Simulation summary

crystal; symmetry; system; functional; remark; result
HfO2/SiO2 on Si0.75Ge0.25(001) strained to Si; -; "O atom (bonded to 2 Si at 1.65 to 1.66 Å with an angle of 144°; 3.3 Å from the defect's centre; 2.8 Å into the amorphous SiO2 from the SiO2/HfO2 interface nearest the channel's lower face) at a Si dangling bond (backed by two Ge and one Si) with added S (charge -1; 0.2 Å into the Si0.75Ge0.25 from the Si0.75Ge0.25/SiO2 interface at the channel's lower face) in a stack"; r2SCAN ΔSCF on HSE06 geometries; "atoms' shifts narrowly missed their lab check; one small model of the interface; the alloy is an ordered stand-in"; O 1s binding energy shift with respect to the same atom without the defect -0.54 eV
4H-SiC; P63mc; Mg on Si's site next to vanadium (V, which isn't a vacancy) on Si's site, in its lowest form at each charge; r2SCAN; not checked against measurements; "relaxation volume of the defect with charge 0 9.5 Å3; slope of the defect formation energy versus biaxial strain in the (001) plane (tensile positive) for charge state 0 -254 meV/%; minimum ∂E_form/∂ε over orientations, uniaxial tension along [100] with lateral relaxation, charge state 0 -156 meV/%; strain derivative of the defect formation energy for uniaxial stress along [100] (tensile strain positive), charge state 0, maximum over defect orientations -74 meV/%"
rhombohedral LaAlO3; R-3c; Sr on La's site; HSE06; this charge state isn't settled; "shortest Sr–O bond length, q = +1 2.60 Å; strontium displacement from the lattice site in the +1 charge state 0.06 Å; shortest Sr–O bond length, q = -1 2.56 Å; strontium displacement from the lattice site in the -1 charge state 0.01 Å"
bare Pt(111) surface; -; reaction TaCl5 → TaCl4* + Cl* (dissociative adsorption), 1.07 nm² supercell; transition-state theory on rev-vdW-DF2//r2SCAN+rVV10; "r2SCAN+rVV10 missed its lab check on barriers; its electronic state is in doubt"; "common logarithm of the rate constant in s⁻¹ for the adsorbed reactant to cross the barrier at 100 °C 10.6; common logarithm of the rate constant in s⁻¹ for the adsorbed reactant to cross the barrier at 200 °C 11.2; common logarithm of the rate constant in s⁻¹ for the adsorbed reactant to cross the barrier at 300 °C 11.6; common logarithm of the rate constant in s⁻¹ for the adsorbed reactant to cross the barrier at 400 °C 11.8"
a-GaZnO (Ga:Zn = 1:1); -; "Ga atom (with a share of the trapped electrons; neighbours O at 1.83, 1.92 and 1.94 Å; nearest metal Zn at 2.35 Å; 3.32 Å from the defect) at interstitial H (charge -1; as a hydroxyl; nearest metals Zn at 2.5 Å, Ga at 2.6 Å, Ga at 2.6 Å, Zn at 2.7 Å and Zn at 2.9 Å)"; LAK ΔSCF on r2SCAN geometries; "not checked against measurements; a learned potential made the glass; metals trap two of the electrons; without the cell's charged background, about 0.2 eV higher per unit of positive charge"; Ga 2p XPS binding energy shift vs. the mean over Ga atoms in the defect-free film -0.91 eV
diamond cubic Si; Fd-3m, No. 227; Si_i defect, N↑ − N↓ equivalent to 1 μB at q = +1 and 0 μB at q = 0, higher-lying local minimum at q = 0; r2SCAN; one charge is never the lowest (negative U); "generalised configuration coordinate offset ΔQ between the +1 and 0 charge states 3.94 amu^½ Å; maximum atomic displacement between charge states +1 and 0 0.69 Å"
H3PO4-assisted hydrolysis of the Si–N bond in the silicon nitride cluster model Si(NH2)3-N(SiH3)2 in aqueous solution; -; 3 additional explicit water molecules, 1 M etchant, associative mechanism; ωB97M-V/SMD//B3LYP-D4; "this method missed its lab check; probably overstates the barrier, as another protonated group would leave first; another of the molecules may react from a side branch more easily; ωB97M-V's Si-N barriers are far below those from measured etch rates"; "implicit solvation term in ΔG‡ (25 °C) -130.9 kJ/mol; ΔZPE‡ at 25 °C -1.9 kJ/mol; thermal enthalpy term in the activation free energy at 25 °C -1.8 kJ/mol; activation entropy term −TΔS‡ at 25 °C 3.8 kJ/mol"
gaseous Mg(SiH3)Cl; -; name: chloro(silyl)magnesium; G0W0@ωB97X-D3(BJ)//ωB97X-D3(BJ); -; IE of occupied level 1, numbered from the top with degenerate levels merged 9.8 eV
a-InZnO (In:Zn = 5:1); -; O atom (neighbours In at 2.10 Å (which has 6 O), In at 2.15 Å (5 O), In at 2.15 Å (6 O), In at 2.34 Å (6 O)), pristine, quenched model 4, 1 eV broadening, energies calibrated against the measured ZnO peak; r2SCAN with half a core hole; "not checked against measurements; a learned potential made the glass"; "σ_peak (O K-edge absorption, 1st of 2 peaks) 1.29 Mb; peak absorption cross section at the oxygen K edge (2nd peak out of 2) 0.94 Mb"
interstitial O2 in a-InGaZnO with In:Ga:Zn = 5:1:6; -; located by a void, where at net charge 0 it sits as triplet molecular O2, one O free of metal bonds and the other forming a 2.32 Å Zn–O bond, electron chemical potential at the CBM, gaseous O2 as reference state; DD-PBE0; "a learned potential made the glass; not checked against measurements, and a related check on crystals missed; without dispersion; one site in one model"; formation energy in charge state -1 0.23 eV
HfO2 (amorphous, 6.7 surface F per nm²); -; "surface Hf atom (bonded to 4 O and 2 F, and to F of the adsorbate; 3.4 Å below the adsorbate-free surface's top heavy atom) beside intact adsorbed WF6, θ = 0.84 nm⁻²"; HSE06 ΔSCF on r2SCAN+rVV10 geometries; "its lab check passed, but had no case like this; one small patch, and a learned potential made the glass; the surface is metastable, as it has a lower form; its calibration, in a metal, may not carry over; a bond of the surface opens; less sure for a transition metal in a compound"; Hf 4f7/2 BE (vs. E_vac of the adsorbate-free surface, one-point calibration to experiment) 22.83 eV
Mo atom dissolved interstitially in amorphous CaMgSi2O6; -; q = +3, mean over supercells; HSE06 on r2SCAN geometries; "not checked against measurements; a learned potential made the glass; a lower path may be missing"; energy barrier to migrate 10 Å from the most stable site 4.34 eV
GaN(0001) with 0.75 ML OH and 0.25 ML H2O together capping every top Ga atom; -; "C atom (in C5HF6O2, which has no bond to the surface; bonded to H and 2 C) of reacted hexafluoroacetylacetone (enol) (split into C5HF6O2 (with no bond to the surface) and H (on O)), θ = 0.95 nm⁻²"; r2SCAN+rVV10; "the slab has an unscreened polarization field; the surface is metastable, as it has a lower form; other products may be lower"; "C–H bond length 1.08 Å; smallest bond length d(C–C) 1.39 Å; largest bond length d(C–C) 1.41 Å; height z (z = 0 at the top heavy atom of the adsorbate-free surface) 3.4 Å"
hydroxylated (001) surface of anatase TiO2 with 4.7 terminal OH groups per nm²; -; "C atom (in C4H9O; bonded to O and 3 C) of the adsorbed product of the step OH* + tBuOH → OtBu* + H2O, θ = 0.78 nm⁻²"; PBEsol ΔSCF on r2SCAN+rVV10 geometries; "not checked against measurements; the real surface's full reconstruction is left out; the product may have lower forms"; core-level C 1s binding-energy shift (relative to C bonded to O and 3 C in gaseous tBuOH) -0.45 eV
a-InGaO (In:Ga = 1:2); -; "In atom (neighbours O at 2.06, 2.12, 2.13 and 2.31 Å; nearest metal Ga at 3.11 Å; 2.02 Å from the defect) with the most spin in its sphere at an O vacancy (charge +1; the missing O was bonded to 1 In and 2 Ga; nearest metals Ga at 2.0 Å, In at 2.0 Å, Ga at 2.5 Å, Ga at 3.0 Å and Ga at 3.4 Å)"; r2SCAN; "a learned potential made the glass; this form is never the stable one in HSE06"; "s-projected atomic spin population (PAW sphere) 0.108 electrons; p spin population ρp inside the atom's PAW sphere 0.079 electrons; d-projected spin population within the atomic PAW sphere 0.009 electrons"
bare bixbyite In2O3(111); -; C atom (bonded to H and 2 O, and to O of the surface) of intact adsorbed HCOOH, coverage 0.56 per nm²; r2SCAN ΔSCF on r2SCAN+rVV10 geometries; "not checked against measurements; at best metastable, as a reacted form is lower; a bond of the surface opens"; "ΔEb(C 1s) relative to the C site with bonds to H and 2 O in an isolated HCOOH molecule -2.44 eV; C 1s initial-state CLS relative to the C bonded to H and 2 O in the free HCOOH molecule -0.20 eV; final-state relaxation contribution to the C 1s core-level binding-energy shift vs. gaseous HCOOH (C bonded to H and 2 O) -2.24 eV"
β-phase Ga2O3(010) surface after hydroxylation, with areal densities of 5.8 nm⁻² for terminal OH and 5.8 nm⁻² for bridging OH; -; "reaction O-GaEt2* + O3 → O-GaEt(CH2CH2-OOOH)* (oxidant's insertion; following O-H* + GaEt3 → O-GaEt2* + C2H6; the grafted Ga is bonded to one O and one OH of the surface), 1.37 nm² supercell"; r2SCAN+rVV10; "not checked against measurements; an electron probably moves on adsorption; the surface has already gained unpaired spins"; ΔE_ads before reaction (negative if bound) -1.51 eV
baddeleyite (ZrO2); -; F_O–F_O pair, charge +1, spin 1/2, on the O site with 3 Zr at a mean 2.09 Å and the O site with 3 Zr at a mean 2.09 Å, about C1 symmetry, nucleus: Zr with 5 O at 2.11 to 2.20 Å and 2 F at 2.21 Å, with the most spin; r2SCAN on HSE06 geometries; "hardly checked against measurements for such a metal; the orbital term is left out, and may be large; the isotropic part lacks core polarization; in a test radical the isotropic part was over 25% off the all-electron value"; ⁹¹Zr dipolar hyperfine term T (A∥ = a_iso + 2T) -11.5 MHz
β-Si3N4; -; Ga_Si defect, charge state 0, 1 unpaired electron, defect density 1e20 cm⁻³, isotropic average; r2SCAN + T-matrix and Boltzmann transport; "this method missed its lab check; leaves out scattering by the defect's spin or reorientation; may not be converged in the phonon mesh; this method makes the pure crystal's conductivity far too high; sensitive to a small gap between the defect's levels"; increase in thermal resistivity at 300 K 7.5 m K/kW
La2O3(0001) (hexagonal phase, clean surface); -; "C atom (in C5H7O2; bonded to O and 2 C; one of 2 alike) of reacted acetylacetone (enol) (split into C5H7O2 (on La) and H (on O)), θ = 0.83 nm⁻²"; r2SCAN on r2SCAN+rVV10 geometries; other products may be lower; ground-state Bader charge of C 0.78 e
SiF3-N(SiH3)2 + H2O reaction in aqueous solution (Si–N cleavage, silicon nitride cluster model); -; neat H₂O, associative path, 4 added explicit H₂O; ωB97M-V/C-PCM//B3LYP-D4; "this method missed its lab check; ωB97M-V's Si-N barriers are far below those from measured etch rates"; "Gibbs free energy barrier at 25 °C (largest rise from the reactants or any preceding minimum) 41.7 kJ/mol; log10 of the per-bond transition state theory rate in s⁻¹ at 25 °C in pure H2O 5.5"
the reaction CH3C(CH)O* → CH3CCH* + O* on Al-terminated NiAl(100); -; -; rev-vdW-DF2; the surface itself rearranges; "breaking C-O bond distance at the TS 1.85 Å; magnitude of the imaginary frequency at the transition state in the rigid-slab approximation 282 cm-1; net charge on the adsorbate at the saddle point (Bader partitioning) -3.03 e; zero-point energy correction to the forward activation energy -0.07 eV"
addition reaction MoOCl4 + H2S → Mo(OH)(SH)Cl4 in the gas phase; -; -; PW6B95-D3(BJ)//ωB97X-D3(BJ); not checked against measurements; 298 K activation enthalpy for the singlet channel measured from the separated-reactant asymptote 118.0 kJ/mol
Al–N bond cleavage in AlF2(H2O)-NHAl(OH)2(H2O) (a cluster model of AlN) by HCl in aqueous solution; -; explicit solvation by 3 extra waters, 1 molar etchant in preassociated form, bond from metal to entering group formed first; LC-ωPBE-D3(BJ)/SMD//B3LYP-D4; "this method missed its lab check; includes the metal's uptake of water; the metal may hold too few waters; forms with a further bridge, which can be much lower, were left out"; "ΔG of the reactant complex vs. separated reactants (25 °C) -38.8 kJ/mol; free energy of TS1 (Al–Cl formation with H transfer) relative to the isolated reactants at 25 °C -6.9 kJ/mol; Gibbs energy with respect to the infinitely separated reactants of the intermediate with the bond intact and a new group other than water coordinated to the metal at 25 °C -26.3 kJ/mol; Gibbs energy at 25 °C of the second transition state, where the aluminum–nitrogen bond breaks, referenced to infinitely separated reactants 33.8 kJ/mol; Gibbs energy ΔG of the post-reactive complex relative to the reactants at infinite separation (25 °C) -75.9 kJ/mol"